formula & space group & system & theory & result \\
\hline
Mg$_{4}$Te$_{3}$Se & Pmm2 & - & HSE06+D3 & net spin moment 0.0 Bohr magnetons per atom \\
Mg$_{3}$Al$_{2}$ intermetallic & P4$_{1}$32 & (210) surface plane & r²SCAN & workfunction 3.9 eV \\
KGe$_{3}$As$_{3}$ & Pnma & - & HSEsol & calculated minimum direct energy gap 1.47 eV; density ρ 4.42 g/cc; energy relative to the most stable decomposition products 11 meV atom⁻¹ \\
ScZr$_{4}$N$_{5}$ (scandium zirconium nitride) & I4/m & (001) surface plane, slab: large & RPBE & E$_{ad}$ of H using RPBE -0.01 eV \\
Co2Te3O8 & C2/c & (111) surface & r²SCAN & E$_{ad}$ of H$_{2}$O on a metal(loid) cation -0.86 eV; E$_{ad}$ of CO on a metal(loid) cation -0.85 eV; E$_{ads}$(CO) − E$_{ads}$(H$_{2}$O) on a metal or metalloid ion 0.01 eV \\
C49 TiSi2 & Cmcm & (151) surface & r²SCAN+rVV10 & surface energy per unit area 2.0 J/m2 \\
Heusler Mn$_{2}$VAl & Fm-3m & - & GGA-PBEsol & calculated band gap 0.0 eV \\
LiBiO$_{2}$ (lithium bismuth oxide) & Pbcm & - & r²SCAN & E$_{form}$ -1.5 eV/atom \\